{"formula": "RhCl(CO) adsorbed on Rh(211) precovered with 15.0 O per nm²", "case": "1.07 nm² cell", "xc": "r2SCAN+rVV10//rev-vdW-DF2", "remark": "the same calculation in rev-vdW-DF2 missed its lab check on clean surfaces; the surface itself rearranges; the layer rearranges into a higher form than its reference, and a lower one may exist; the search may have missed a lower arrangement of the layer; the slab's lower magnetic state isn't used; it binds differently on the clean surface", "change in adsorption energy from the clean surface (positive if weaker) [eV]": 1.95}
{"formula": "amorphous In-Zn oxide (In:Zn = 1:3)", "case": "O atom (bonded to 4 Zn; 3.04 Å from the defect) at an O vacancy holding two H (charge 0; as two H on metals; the missing O was bonded to 1 In and 3 Zn; nearest metals In at 2.0 Å, Zn at 2.1 Å, Zn at 2.1 Å, Zn at 2.3 Å and In at 3.3 Å)", "xc": "DFT-r2SCAN", "remark": "such values missed their lab check; a learned potential made the glass", "quadrupole coupling C_Q of ¹⁷O [MHz]": 2.30, "field-gradient asymmetry η": 0.62}
{"formula": "Mo(110)–amorphous Al2O3–Mo(110) junction with O added at an areal density of 6.2 nm⁻²", "case": "Mo atom (bonded to 1 O at 2.19 Å, 9 Mo at 2.61 to 3.12 Å and 1 Y at 3.46 Å; bonded to the added Y; in the electrode's outer plane) at Y on Al's site (2.4 Å into the amorphous Al2O3 from the electrode's outer plane) in a stack", "xc": "PBEsol ΔSCF on r2SCAN geometries", "remark": "atoms' shifts narrowly missed their lab check; one small model of the interface; the stack has a lower, rebuilt form", "core-level Mo 3d5/2 binding energy (from the Fermi level, calibrated to one measured line) [eV]": 228.11, "core-level Mo 3d binding-energy shift (relative to the mean line inside the electrode without the defect) [eV]": -0.01, "initial-state part of the Mo 3d shift (relative to the mean line inside the electrode without the defect) [eV]": 0.13, "final-state (screening) part of the Mo 3d shift (relative to the mean line inside the electrode without the defect) [eV]": -0.14}
{"formula": "Si-Si bond cleavage in Si(SiH3)F2-SiH3 (a cluster model of silicon) by OH⁻ in aqueous solution", "case": "6 additional explicit water molecules, 1 M etchant, associative mechanism", "xc": "ωB97M-V/SMD//B3LYP-D4", "remark": "this method missed its lab check; the vibrations don't confirm a saddle", "gas-phase electronic part of the Gibbs energy barrier at 25 °C [kJ/mol]": 36.5, "continuum solvation part of the Gibbs energy barrier at 25 °C [kJ/mol]": 9.7, "zero-point part of the Gibbs energy barrier at 25 °C [kJ/mol]": -5.8, "thermal enthalpy part of the Gibbs energy barrier at 25 °C [kJ/mol]": -1.4, "entropic (-TΔS) part of the Gibbs energy barrier at 25 °C [kJ/mol]": 2.0}
{"formula": "a-InGaZnO4 terminated by OH at an areal density of 6.9 nm⁻²", "case": "band of the Al-O stretch of OH bonded to Al and In (mixed with the Al-O stretch of OH bonded to Al and Zn; one mode per cell) at the reacting site after the step O-AlCl2* + H2O → O-AlCl(OH)* + HCl (earlier: AlCl3 monomer binds at O-H and loses Cl as HCl), 1.2 nm² surface cell", "xc": "rev-vdW-DF2", "remark": "one small patch, and a learned potential made the glass; the product may have lower forms", "mean length of the stretching bonds [Å]": 1.815}
{"formula": "(101) surface of α-cristobalite SiO2 with a single-silanol density of 4.9 nm⁻²", "case": "surface O atom (bonded to Si, and to Fe of the adsorbate; 0.3 Å below the adsorbate-free surface's top heavy atom) beside the adsorbed product of the step O-Fe(C5H5)* + HCOOH → O-Fe(O2CH)* + CpH (earlier: FeCp2 binds at O-H and loses Cp as CpH), coverage 0.61 × 10¹⁴ cm⁻²", "xc": "PBEsol ΔSCF on r2SCAN+rVV10 geometries", "remark": "its lab check passed, but had no case like this; the product may have lower forms; less sure, as electrons probably drifted into a level that the hole pulls down", "core-level O 1s binding energy (from the vacuum level of the adsorbate-free surface, calibrated to one measured line) [eV]": 536.58, "core-level O 1s binding-energy shift (relative to the substrate's own line) [eV]": -1.37}
{"formula": "H-terminated Ge(111) (one H per surface Ge atom)", "case": "etch step (*Ge)SiF3 + H2O(g) → *GeH + SiF3(OH)(g) (H2O breaking the last Si-Ge back bond), cell area 1.25 nm²", "xc": "rev-vdW-DF2//r2SCAN+rVV10", "remark": "r2SCAN+rVV10 missed its lab check on barriers", "activation barrier (from the adsorbed state) [eV]": 1.28, "transition-state energy (relative to the separated reactants) [eV]": 1.11, "reverse barrier (from the adsorbed products) [eV]": 1.94, "overall barrier (largest rise from any state to a later one, desorption included) [eV]": 1.28}
{"formula": "V_O+N near the SiO2-on-Si(001) interface (model 3)", "case": "at a depth of 0.4 Å in amorphous SiO2 from interface 1", "xc": "DFT-HSE06", "remark": "one site in one model; the defect moves or rebonds away from this site", "net spin moment (charge state +1) [μB]": 0.00, "length of the N atom's shortest bond, to Si (charge state +1) [Å]": 1.748, "intrinsic atomic orbital (IAO) charge of the N atom (charge state +1) [e]": -1.08}
{"formula": "zinc-blende ZnTe", "case": "hydrogen interstitial defect, defect charge -1, concentration 1e20 cm⁻³, carrier-phonon scattering not included", "xc": "r2SCAN + T-matrix and Boltzmann transport", "remark": "this method missed its lab check on dopants that give free carriers; the defect's scattering is probably a little low; rough, as an atom is too loosely held to be harmonic", "lattice thermal conductivity at 200 K [W/(m K)]": 9.26, "lattice thermal conductivity at 400 K [W/(m K)]": 5.80, "lattice thermal conductivity at 600 K [W/(m K)]": 4.19}
{"formula": "Sc/W co-substituted Pca2₁ ZrO2 (Sc on 12.5% of cation sites, W on 6.25% of cation sites)", "case": "stress-free, single Zr26Sc4W2O64 special quasirandom structure, lowest-barrier path found without constraints for polarization reversal in 32 formula units", "xc": "DFT-PBEsol", "remark": "not checked against measurements", "switching barrier [meV per formula unit]": 17.6}
{"formula": "reaction MoOCl4* + SiI3* → MoOCl3* + SiClI3* on the Si-terminated Mo5Si3(110) surface", "xc": "harmonic transition-state theory on RPBE//rev-vdW-DF2", "remark": "a bond is so stretched that an adsorbate may be little more than its pieces; a much lower path may exist; the path's real top is probably higher; only an estimate, as no saddle converged", "log10 of the backward rate constant in s⁻¹ (300 °C, per site at unit coverages)": -10.9}
{"formula": "the reaction cyclo[CH2CH2CH2CH2CH2]* → cyclo[CH2CH2CH2CH2CH]* + H* on Mo/Si-terminated tetragonal MoSi2(110)", "xc": "RPBE//rev-vdW-DF2", "remark": "not checked against measurements", "reaction energy (each species adsorbed separately) [eV]": 0.69}
{"formula": "Ru(0001) + 4.0 O nm⁻² (terrace)", "case": "etch step *RuO3 + *O → RuO4(g) (the Ru is an adatom, and takes O from the terrace), 1.01 nm² supercell", "xc": "r2SCAN+rVV10", "remark": "not checked against measurements", "reaction energy (to the adsorbed product in its lowest form found) [eV]": 0.58}
{"formula": "the reaction Cu(Me-amd)* → Cu(CH3NC(CH2)NCH3)* + H* on Al/Cu-terminated θ-CuAl2(101)", "case": "Me-amd: N,N'-dimethylacetamidinate", "xc": "optB88-vdW//rev-vdW-DF2", "remark": "the same calculation in rev-vdW-DF2 missed its lab check", "activation barrier from the adsorbed reactant [eV]": 1.43, "energy of the transition state relative to the gas-phase reactant [eV]": -3.34}
{"formula": "amorphous indium gallium oxide with an atomic In:Ga ratio of 3:1", "case": "O atom (bonded to 4 In at 2.06 to 2.26 Å), melt-quench model no. 7, without defects", "xc": "DFT-r2SCAN", "remark": "such values missed their lab check; a learned potential made the glass", "quadrupole coupling C_Q of ¹⁷O [MHz]": 2.42, "field-gradient asymmetry η": 0.35}
{"formula": "a-InGaZnO (In:Ga:Zn = 3:2:1)", "case": "O atom (bonded to 2 In and 2 Ga; 3.16 Å from the defect) at an O vacancy (charge 0; the missing O was bonded to 1 In and 2 Ga; nearest metals In at 1.7 Å, Ga at 1.8 Å, Ga at 2.6 Å, Ga at 3.1 Å and In at 3.8 Å)", "xc": "DFT-r2SCAN", "remark": "not checked against measurements; a learned potential made the glass; with the core hole its sign may differ", "initial-state O 1s binding-energy shift (relative to its element's mean in the defect-free film) [eV]": -0.32, "initial-state O 1s binding-energy shift (relative to the same atom without the defect) [eV]": -0.17}